Compound, Symmetry, System, Functional, Incompressibility [GPa]
O7Si2Sr3, #139, -, DFT-r2SCAN, 167
CMn2NdSi, #63, -, DFT-PBE, 140
Mo2ZnN (molybdenum zinc nitride), #187, -, DFT-r2SCAN, 223
Li2BaEuSb2 (lithium barium europium antimonide), #164, -, r2SCAN+rVV10, 36
cubic perovskite KO3Pa, -, -, DFT-r2SCAN, 144
KSnI3 (potassium tin iodide), #62, -, DFT-r2SCAN, 15
CaAu2Ge2 (calcium gold germanide), #139, -, DFT-r2SCAN, 85
Cd2HfF8, I-42m, -, r2SCAN+rVV10, 115
KAu2SbP2, C2/c, -, r2SCAN+rVV10, 53
cubic double perovskite Ba2GdO6Ru, -, -, DFT-r2SCAN, 147
Pb29O50 (lead oxide), #6, NM calculation, r2SCAN+rVV10, 29
AsCrO4, #14, -, DFT-PBE, 196
NbMo2Si6 (niobium molybdenum silicide), #139, NM calculation, DFT-r2SCAN, 205
NaScSe2 (sodium scandium selenide), #166, -, r2SCAN+rVV10, 50
KRh2Sb2 (potassium rhodium antimonide), #139, -, DFT-r2SCAN, 40
TbNiGe2 (terbium nickel germanide), #63, -, DFT-PBE, 100